HSE06 predicts that Nb substituting for Zr (NbZr) in m-ZrO2 (charge 0, spin 1/2, about C1 symmetry, nucleus: Zr with 7 O at 2.05 to 2.28 Å, 3.43 Å from the atom with the most spin) (remark: hardly checked against measurements for such a metal; the isotropic part is numerically unsure by about 3 MHz; the isotropic part lacks core polarization) has a ⁹¹Zr hyperfine interaction tensor eigenvalue closest to zero of -11.8 MHz, a zirconium-91 principal hyperfine coupling (intermediate in magnitude) of -13.0 MHz and an A(⁹¹Zr) principal value (largest in magnitude) of -14.2 MHz.
ωB97M-V/C-PCM//B3LYP-D4 predicts that HF2⁻-mediated Si-Si bond rupture of Si(NH2)3-SiH3 in aqueous solution, a cluster model of SRN (silicon-rich nitride) (associative attack at 1 molar etchant, with 3 more water molecules included explicitly) (remark: this method missed its lab check) has an INT3 free energy at 25 °C referenced to infinitely separated reactants (after bond scission, with a new group on the reaction center) of -33.4 kJ mol⁻¹, a G_rel of the 4th TS (H transfer, 25 °C, zero at separated reactants) of -6.8 kJ mol⁻¹ and a Gibbs free energy of the product complex relative to the separated reactants at 25 °C of -117.8 kJ mol⁻¹.
transition-state theory on rev-vdW-DF2 with r2SCAN+rVV10's prefactor gives a single Al adatom on clean InAs(110) (remark: the same calculation in r2SCAN+rVV10 missed its lab check on barriers; the adatom is metastable, as it's lower once it enters or rearranges the surface) a single-path hopping rate in the most favourable direction at 25 °C of 4.4e+06 s⁻¹, a single-path hopping rate in the most favourable direction at 100 °C of 7.3e+07 s⁻¹, a single-path hopping rate in the most favourable direction at 250 °C of 1.8e+09 s⁻¹ and a single-path hopping rate in the most favourable direction at 400 °C of 1.1e+10 s⁻¹.
r²SCAN predicts that an additional Cl atom in a-W4N (mean of per-cell values, equilibrium occupation probability of 0.5 for the minimum-energy site, ideal gaseous Cl2) (remark: not checked against measurements; a most stable site has a host atom moved to another place, and a lower one may have been missed; a learned potential made the glass) has a log₁₀(P_gas/1 bar) at T = 25 °C of 36.2, a log₁₀(P_gas/1 bar) at T = 100 °C of 30.9 and a log₁₀(P_gas/1 bar) at T = 400 °C of 21.4.
rev-vdW-DF2 gives HCOOH* → COOH* + H* on Ir(211) precovered with 9.1 CO/nm² (A = 1.09 nm²) (remark: this method missed its lab check on clean surfaces' barriers; any barrier to entering the layer is left out) a transition-state energy relative to the gas-phase reactant of 0.13 eV.
optB86b-vdW on r2SCAN geometries gives vacancy-mediated Zr diffusion in orthorhombic TiSi [No. 62] (replacing titanium, paired with a titanium vacancy, with b < c < a) (remark: not checked against measurements) a binding energy of the solute–vacancy pair (positive values mean binding) of 0.05 eV.
DD-r2SCAN gives Cr on Al's site in rhombohedral LaAlO3 [R-3c] (net spin 1 μB at charge +2 and 2 μB at charge +1) (remark: a lower electronic state was found; such values missed their lab check) a reorganization energy in charge state +2, from the optimized geometry of charge state +1 of 0.86 eV, a Huang–Rhys factor on the q = +2 potential energy surface, starting from the q = +1 structure of 16, an effective mode energy in charge state +2, one-dimensional +2/+1 configuration coordinate of 46 meV, a reorganization energy in charge state +1, from the optimized geometry of charge state +2 of 0.94 eV, a Huang–Rhys factor on the q = +1 potential energy surface, starting from the q = +2 structure of 17 and an effective mode energy in charge state +1, one-dimensional +2/+1 configuration coordinate of 47 meV.
PBEsol ΔSCF on HSE06 geometries predicts that a Hf atom (bonded to 6 O at 2.02 to 2.35 Å and 1 F at 2.17 Å; bonded to the added F; 2.9 Å into the amorphous HfO2 from the interface) at an O vacancy with added F (charge +1; 1.8 Å into the amorphous HfO2 from the interface) in a stack of a-HfO2/a-InGaZn4O7 stack (remark: atoms' shifts narrowly missed their lab check; one small model of the interface; the frozen core made Hf's shifts 21% too large in test molecules) has an EB(Hf 4f, with defect) − EB(Hf 4f, same atom without defect) of 0.42 eV, a Hf 4f ΔBE, initial-state part (with defect minus without, same atom) of 0.43 eV and a Hf 4f chemical shift due to final-state effects, relative to the same atom in the defect-free system of -0.01 eV.
LAK on r2SCAN geometries gives an O atom (bonded to 4 In; 3.71 Å from the defect) at interstitial H (charge +1; as a hydroxyl; nearest metals In at 2.7 Å, In at 2.7 Å, In at 2.9 Å, Zn at 3.1 Å and In at 3.1 Å) in amorphous In-Ga-Zn-O (In:Ga:Zn = 10:1:1) (remark: such values missed their lab check; a learned potential made the glass) a nuclear quadrupole coupling constant C_Q of ¹⁷O of -2.17 MHz.
rev-vdW-DF2 gives SiH3SiHSiH3 on Co/Si-terminated CoSi(100) with 3.2 Me-amd nm⁻² preadsorbed (1.56 nm² cell, Me-amd: N,N'-dimethylacetamidinate) (remark: this method missed its lab check on clean surfaces; the layer has a lower arrangement that the search missed; the clean surface's cell may differ in width) an E_ads − E_ads(clean surface), positive if weaker of 3.72 eV.
r2SCAN with semicore states gives an O atom (bonded to 2 In, 1 Ga and 1 Zn at 1.98 to 2.25 Å) in amorphous In-Ga-Zn oxide (In:Ga:Zn = 2:1:3) (defect-free, quenched sample 5) (remark: such values missed their lab check; a learned potential made the glass) a nuclear quadrupole coupling constant C_Q of ¹⁷O of -2.14 MHz.
rev-vdW-DF2 gives the dissociation of adsorbed HCOOH into adsorbed HCO and adsorbed OH on Rh(111) bearing 1.3 acetylacetonate ligands per nm² (1.57 nm² cell, acac: acetylacetonate) (remark: this method missed its lab check on clean surfaces' barriers; the barrier may be too high, as the path starts above the reactants' lowest state; any barrier to entering the layer is left out) a transition-state energy relative to the gas-phase reactant of -0.24 eV.
PBEsol gives cubic NbN [No. 225] (fully relaxed (111)[-1-12] shear deformation) (remark: in r2SCAN the structure is unstable, or nearly so, even before it's strained) a τ_true at shear strain γ = 21% of 23.7 GPa, a τ_true at shear strain γ = 24.5% of 25.5 GPa, a τ_true at shear strain γ = 28% of 26.8 GPa, a τ_true at shear strain γ = 30.2% of 27.1 GPa, a τ_true at shear strain γ = 31.5% of 27.1 GPa and a τ_true at shear strain γ = 33.2% of 26.5 GPa.
r²SCAN gives Cl on O's site in amorphous InGaZnO4 of low density (5.24 g/cm³) (remark: a learned potential made the glass; not checked against measurements) an O vacancy filling energy standard deviation across sites (½Cl2 as the source, initial charge +2, final charge +1, Fermi energy at the CBM) of 0.44 eV.
r2SCAN molecular dynamics predicts that one impact of a neutral 25 eV Ar atom on fluorinated monoclinic HfO2(-111) with 18.3 × 10¹⁴ F atoms/cm² (incident at 55° from the normal, on a line that passes 1.61 Å from F 1.2 Å above the top and 1.79 Å from F 0.3 Å above the top, slab at 0 K) (remark: one trajectory, not a mean) has an energy of the most energetic F recoil in the target of 9.17 eV.
rev-vdW-DF2 on r2SCAN+rVV10 geometries predicts that one HF molecule in amorphous SiO2 structure of typical density obtained via bond-switching moves (lowest-energy site in one cell, centered 2.64 Å from the nearest atom of the pristine glass, shortest contact H–O 1.75 Å) (remark: not checked against measurements; the glass is a bond-switching model) has an insertion energy (from the gas phase, negative when bound) of -0.43 eV.
harmonic transition-state theory on rev-vdW-DF2 gives Al(CH3)3* + ZrI4* → Al(CH3)3I* + ZrI3* on the Al-terminated (110) surface of D0₂₃ ZrAl3 (remark: this method missed its lab check on barriers; close to its periodic image, so may depend on the cell's size; the path's real top is probably higher; only an estimate, as no saddle converged) a lg(kf/s⁻¹) at 200 °C, site-normalised, unit coverages of -6.4, a lg(kf/s⁻¹) at 300 °C, site-normalised, unit coverages of -3.3 and a lg(kf/s⁻¹) at 400 °C, site-normalised, unit coverages of -1.1.
r2SCAN on r2SCAN+rVV10 geometries gives selenium-doped 2H-MoTe2 (P63/mmc) at a doping level of 2.6×10²⁰ atoms/cm³ (1% Te-site substitution) (non-SOC calculation, bulk layered phase, ordered array of charge-neutral dopants, undoped lattice constants from r2SCAN+rVV10) (remark: not checked against measurements) a doped-to-undoped conduction band velocity ratio at the filling level for one electron per dopant, corrected for supercell band folding of 0.99, an unfolded CB spectral weight at EF assuming 1 e⁻ per dopant of 100 %, a Se character of the conduction band at the Fermi level corresponding to one electron per dopant of 0.2 % and a percentage contribution of the replaced atom to the undoped conduction band, at the level it would fill to if each dopant gave one electron of 0.2 %.
PBEsol predicts that the Co adatom on pseudomorphic 2 ML Ni/Ru(0001) (remark: the added element's arrangement is assumed) has a hcp−fcc hollow-site energy difference of -0.093 eV.
PBEsol gives the band of the C-H stretch of CH bonded to two C and N (2 modes per cell) at the reacting site after the step SiH3(NiPr2) → SiH3* + NiPr2* on bare (110)-oriented Mo (simulation cell of 1.1 nm²) (remark: such values missed their lab check in r2SCAN+rVV10; the product may have lower forms) an intensity-weighted ⟨ν̃_harm⟩ of 2555 cm-1.
r²SCAN predicts that an O atom (bonded to 2 Ga and 1 Zn; 3.28 Å from the defect) at interstitial H (charge -1; as H on metal; nearest metals Zn at 1.6 Å, Zn at 2.0 Å, Zn at 2.7 Å, Zn at 2.9 Å and Zn at 3.0 Å) in a-Ga-Zn-O (cation ratio Ga:Zn = 1:2) (remark: such values missed their lab check; a learned potential made the glass; usually not the lowest form at this charge; includes a lasting rearrangement of the glass) has a nuclear quadrupole coupling constant C_Q of ¹⁷O of 5.54 MHz and a quadrupolar asymmetry parameter ηQ of 0.24.
HSE06//r2SCAN+rVV10 predicts that fluorinated TiO2(anatase)(001), 4.7 terminal F per nm², with 2.3 O per nm² replaced by 2 F each (cell area 1.28 nm²) (remark: a rebuilt layer, which a real surface needn't reach) has a vacuum level shift relative to the unmodified surface, referenced to the electrostatic potential deep in the slab of 0.07 eV.
PW6B95-D3(BJ)//ωB97X-D3(BJ) predicts that the gas-phase protolysis MoH2(EtCp)2 + HI → MoH(EtCp)2I + H2 (remark: the same calculation in ωB97M-V missed its lab check on transition metals' reaction enthalpies) has a 298 K reaction enthalpy of -91.7 kJ mol⁻¹.
r2SCAN on PBEsol geometries gives a random distribution of Zn on the Si sublattice of orthorhombic NiSi [No. 62] (Si-site fraction 6%, overall site fraction 3.1/100) a density of states at the Fermi level of 0.24 states/(eV atom).
RPBE on r2SCAN+rVV10 geometries gives an MFM capacitor at V = 0 (film: Pca21 Hf0.5Zr0.5O2 (001), both electrodes: W (110)) (8 cation planes thick, ordered alloy, bcc W strained to fit the film, abrupt single-domain model, polarization counted from cubic fluorite, with Ti in place of all the outermost cations at its top interface, at the bottom electrode) (remark: the same calculation in r2SCAN+rVV10 missed its lab check; includes any change in the interface's bonding) a change in electron Schottky barrier height on polarization reversal (P away from minus toward the electrode) of -0.46 eV.
HSE06 predicts that a complex of an O vacancy and Sn substituting for In (VO–SnIn) in bixbyite In2O3 (In site in a shell of 6 O, mean radius 2.19 Å, charge states +3 and +2 with net moments of 0 μB and 1 μB respectively) (remark: one charge is never the lowest (negative U); the pair isn't bound at some charges; the host also self-traps holes; such energies were too low in their lab check) has a vertical photoluminescence energy for hole capture at charge +2 of 1.63 eV.
optB88-vdW on rev-vdW-DF2 geometries predicts that an ordered monolayer of the phosphonic acid C6H7O3P (R-PO(OH)2 → RPO3H* + ½ H2, R = phenyl) on Ta(110) (clean surface) (remark: this kind of calculation missed its lab check; at one density or more, a proton has passed between the heads, so the equation gives their average form; at one density or more, a ring has leant over, and binds through its carbons) has a grafting density σ with minimum energy per molecule (σ = 3.72, 4.35 or 5.21) of 3.72 molecules/nm².
RPBE at r2SCAN's lattice gives S on C's site next to interstitial H in C [Fd-3m] (charge +1, C3v symmetry, local vibrational mode: the highest of 2, mainly a stretch of S-H) a mode frequency (harmonic) of 3075 cm-1.
r²SCAN gives a self-supporting film (orientation (101), thickness 0.75 nm) of tetragonal Al2Cu [No. 140] (atomic layers: 12, termination: Al on Cu (both surfaces), as-cut outer layer spacing: 0.34 Å, adsorbate: O (ordered, top surface), coverage: 4.3 atoms/nm², temperature: 300 K, current direction: [010]) (remark: not checked against measurements) a ballistic conductance per width G/W at -0.2 eV relative to the Fermi level of 4.74 G₀/nm, a ballistic conductance per width G/W at -0.1 eV relative to the Fermi level of 4.23 G₀/nm, a ballistic conductance per width G/W at +0.1 eV relative to the Fermi level of 4.56 G₀/nm and a ballistic conductance per width G/W at +0.2 eV relative to the Fermi level of 5.22 G₀/nm.
HSE06 predicts that interstitial O near the SiO2/Si(110) interface (interface 1, 1.7 Å deep in Si, 2 bonded Si neighbours when charged 0, 2 when charged -2) (remark: one site in one model; its rebonding leaves an atom further out short of a bond; its depth differs with its charge) has a total spin magnetic moment (q = -2) of 0.00 μ_B, a minimum bond length at the O atom (O–Si bond), charge state -2 of 1.701 angstrom and an IAO atomic charge of O for the defect in charge state -2 of -0.94 e.
HSE06 gives Au substituting for Si (AuSi) in beta-SiC (lowest-energy structure taken separately for each charge) (remark: the spin is unsure; it may have changed its form; not checked against measurements) a formation energy at +1% strain under [110] uniaxial stress relative to the unstrained crystal, charge state -1, energetically most favourable orientation, Fermi level at the valence band maximum of -196 meV.
PBE0-D3(BJ)//ωB97X-D3(BJ) gives the gas-phase oxidative addition CuI + H2O → CuH(OH)I (remark: the same calculation in ωB97M-V missed its lab check on activation energies; part of the path wasn't followed, so the barrier may be higher) an enthalpy of activation at 298 K (triplet pathway, from separated reactants) of 269.5 kJ mol⁻¹.